formula, space group, system, method, remark, result
aluminum nitride(100) slab, F4̄3m, "slab thickness 19.7 Å, stepped cleavage surface, lateral cell dimensions 6.18 × 6.18 Å, Al at depth 1.66 Å from the uppermost atom", r2SCAN meta-GGA, may depend on the slab's thickness, Bader effective charge Q 2.41 e; shortest aluminum-nitrogen distance 1.802 Å
alpha-gallium(III) oxide, -, "point defect S(O), defect charge q = 0, n_def = 1 × 10^20 cm^-3, orientation-averaged", r2SCAN + T-matrix and Boltzmann transport, this method missed its lab check, "κ_L (300 K, boundary MFP 20 nm) 5.44 W m-1 K-1; κ_L (300 K, boundary MFP 100 nm) 8.26 W m-1 K-1; κ_L (300 K, boundary MFP 1000 nm) 12.2 W m-1 K-1"
BN, F-43m, "Ta on B's site, charge +2", r2SCAN + T-matrix, not checked against measurements; the defect's scattering is probably a little low; a charged defect's resonance can depend on the cell's size, "lowest resonance frequency of phonon scattering from scattering phase shifts, sharp and broad resonances alike 3.8 THz"
"Si₂H₆* → SiH₃SiH₂* + H* on Cl-precovered, Si-terminated CoSi₂(111) (9.9 Cl/nm²)", -, slab cell with a surface area of 1.12 nm², r2SCAN+rVV10//rev-vdW-DF2, "the same calculation in rev-vdW-DF2 missed its lab check on clean surfaces' barriers; the layer has a lower arrangement that the search missed; the surface itself rearranges; the layer rearranges into a higher form than its reference, and a lower one may exist; may include a further rebuilding of the surface; a lower path may have been missed", "apparent activation barrier, referenced to the gas-phase reactant 1.81 eV"
amorphous SiO₂ surface at a coverage of 4.1 OH per nm², -, "Cl atom (in Cl3Nb; bonded to Nb; accepting an H bond from O; Cl-Nb 2.34 Å; one of 2 alike) of the adsorbed product of the step O-H* + O-NbCl4* → (O)2NbCl3* + HCl (earlier: NbCl5 binds at O-H and loses Cl as HCl), coverage = 0.69/nm2", PBEsol ΔSCF on r2SCAN+rVV10 geometries, "not checked against measurements; one small patch, and a learned potential made the glass; the surface is metastable, as it has a lower form; the product may have lower forms", "core-level Cl 2p3/2 binding-energy shift relative to Cl bonded to Nb in gaseous NbCl₅, a mean over 5 such atoms -0.57 eV"
hexagonal lanthana, -, "point defect Fe(La), charge +3, spin 2, about C1 symmetry, nucleus: La with 7 O at 2.32 to 2.79 Å, 3.44 Å from the atom with the most spin", r2SCAN on HSE06 geometries, "hardly checked against measurements for such a metal; this charge is never the stable one; a lower, rearranged state exists; the isotropic part lacks core polarization", A_iso(¹³⁹La) 12.0 MHz; axial component T of the ¹³⁹La A-tensor (A∥ = a_iso + 2T) 2.17 MHz
amorphous 2:1:2 indium-gallium-zinc oxide, -, "O atom (neighbours Zn at 1.92 Å (which has 4 O), Zn at 2.00 Å (4 O), In at 2.05 Å (6 O)), quenched sample no. 7, free of defects, convolved with a 1 eV broadening function, energies calibrated on the observed peak of ZnO", LAK with a full core hole on r2SCAN geometries, such values missed their lab check; a learned potential made the glass, O K-edge XANES onset energy at σ = 0.25 Mb 530.90 eV; center of gravity of the O K-edge absorption from 528 to 548 eV 538.60 eV; O K-edge XAS peak position (1st of 4 peaks) 532.8 eV; energy of the 2nd of 4 peaks in the O K-edge XANES 535.0 eV; energy position of peak 3 of 4 in the O K-edge absorption spectrum 539.6 eV; O K-edge XAS peak position (4th of 4 peaks) 544.1 eV
perovskite-type BaZrO₃ with 1 Ba atom and 1 O atom removed from a cell of 8 formula units, -, "lowest-energy ordering among those sampled, stress-free, SG Amm2, pseudocubic lattice parameters ordered a ≤ b ≤ c", DFT (PBEsol), the same calculation in PBEsol on the r2SCAN+rVV10 structure missed its lab check, optical dielectric constant along the a axis 4.80; bb component of the electronic dielectric tensor 4.80; high-frequency dielectric constant along c 4.72
AlSb (F-43m) at 6.25% Se occupancy of the Sb site (1.1×10²¹ Se atoms per cm³), -, "ordered neutral dopants, r2SCAN+rVV10 lattice parameters of the pristine host, spin-orbit coupling neglected", TASK on r2SCAN geometries, not checked against measurements, "E_F − E_C (rigid-band approximation, undoped host at the same electron concentration) 0.289 eV; DOS at the Fermi level in the rigid-band approximation (undoped host, same electron density) 6e+21 per eV per cm³"
palladium silicide, P6̄2m, "point defect Mo(Pd), energetically preferred site among the inequivalent ones", PBEsol on r2SCAN geometries, not checked against measurements, heat of solution of molybdenum (references: bulk Mo and bulk Pd) 1.83 eV
In-Zn-O in the amorphous phase (In:Zn at. ratio 1:5), -, "Zn atom (bonded to 4 O; 3.83 Å from the defect) at interstitial H (charge +1; as a hydroxyl; nearest metals Zn at 2.3 Å, Zn at 2.4 Å, Zn at 2.5 Å, Zn at 2.6 Å and Zn at 3.1 Å)", r2SCAN meta-GGA, such values missed their lab check; a learned potential made the glass, ⁶⁷Zn C_Q 24.3 MHz; η (EFG) 0.12
fluorinated (1̄11) surface of monoclinic HfO₂ with 18.3 F atoms per nm², -, "C atom (bonded to 3 H and C; C-C 1.51 Å; one of 3 alike) of intact adsorbed Si(OEt)4, coverage = 0.76/nm2", r2SCAN ΔSCF on r2SCAN+rVV10 geometries, "its lab check passed, but had no case like this; the surface is metastable, as it has a lower form; a bond of the surface opens", "C 1s core-level binding energy (CLBE, from the surface's pre-adsorption vacuum level, aligned to one measured peak) 291.94 eV"